At the HSE06 level, AlGeTaO6 (P4_2nm) (+3% uniaxial strain parallel to [001]) shows an a of 4.476 angstrom, a c-axis length of 9.032 angstrom, a density of 6.912 g cm⁻³, a mean nearest-neighbor separation of 1.913 angstrom, a shortest center-to-vertex distance in the Ge coordination polyhedron of 1.895 angstrom and a maximum first-shell Ge–neighbour separation r_max of 1.922 angstrom.
According to PET-OMat-S (machine-learned potential), ordered PbSe0.8Te0.2 (P3m1) has a V/N of 38.5 Å^3/atom.
According to PBEsol, MoW6 (C2/m) (at 3 GPa) has a density of states N(E) averaged over approximately EF ± 0.2 eV of 0.486 states/eV per atom.
At the r2SCAN level, Ir2CoAl2 (I4/mmm) shows a density of 12.08 g cm⁻³, a mean nearest-neighbor separation of 2.546 angstrom, an a of 3.170 angstrom, a c-axis length of 13.60 angstrom and a ⟨d⟩ from the Ir site to its 14 NNs of 2.795 angstrom.